At the the study of adsorption in BEEF-vdW (on RPBE's structures) level, a (001)-oriented Ba6Ag5 surface (Immm) shows a Bayesian error estimate σ for the adsorption energy of hydrogen (BEEF-vdW) of 0.14 eV, a BEEF-vdW uncertainty in the adsorption energy of CO of 0.36 eV and a BEEF-vdW error estimate for the adsorption energy of H relative to that of CO of 0.26 eV. At the the study of adsorption in BEEF-vdW (on RPBE's structures) level, a (0001)-oriented Ti8Ta4PtAu11C8 surface (R-3m) (slab: large) shows a Bayesian error estimate σ for the adsorption energy of hydrogen (BEEF-vdW) of 0.13 eV, a BEEF-vdW uncertainty in the adsorption energy of OH of 0.21 eV and a BEEF-vdW error estimate for the adsorption energy of H relative to that of OH of 0.25 eV. According to the study of adsorption in BEEF-vdW (on RPBE's structures), a (001)-oriented Sc10MgZr5Ru10Ag9 surface (I4) (slab: large) has a Bayesian error estimate σ for the adsorption energy of hydrogen (BEEF-vdW) of 0.15 eV, a BEEF-vdW uncertainty in the adsorption energy of CO of 0.09 eV and a BEEF-vdW error estimate for the adsorption energy of H relative to that of CO of 0.14 eV. According to the study of adsorption in BEEF-vdW (on RPBE's structures), a (0001)-oriented Ti2TaAu2C2 surface (R-3m) (slab: large) has a Bayesian error estimate σ for the adsorption energy of hydrogen (BEEF-vdW) of 0.15 eV, a BEEF-vdW uncertainty in the adsorption energy of OH of 0.23 eV and a BEEF-vdW error estimate for the adsorption energy of H relative to that of OH of 0.19 eV. At the the study of adsorption in BEEF-vdW (on RPBE's structures) level, a (301)-oriented Ti2NbPt6 surface (Immm) (slab: large) shows a Bayesian error estimate σ for the adsorption energy of hydrogen (BEEF-vdW) of 0.14 eV. At the the study of adsorption in BEEF-vdW (on RPBE's structures) level, a (100)-oriented PtSbTe surface (P213) (slab: large) shows a Bayesian error estimate σ for the adsorption energy of hydrogen (BEEF-vdW) of 0.08 eV, a BEEF-vdW uncertainty in the adsorption energy of CO of 0.13 eV and a BEEF-vdW error estimate for the adsorption energy of H relative to that of CO of 0.09 eV. At the the study of adsorption in BEEF-vdW (on RPBE's structures) level, a (101)-oriented Mg3Ni2 surface (P42/mnm) shows a Bayesian error estimate σ for the adsorption energy of hydrogen (BEEF-vdW) of 0.07 eV. According to the study of adsorption in BEEF-vdW (on RPBE's structures), the (111) surface of BiCu3Te4 (P-43m) (slab: large) has a Bayesian error estimate σ for the adsorption energy of hydrogen (BEEF-vdW) of 0.05 eV, a BEEF-vdW uncertainty in the adsorption energy of CO of 0.13 eV and a BEEF-vdW error estimate for the adsorption energy of H relative to that of CO of 0.13 eV.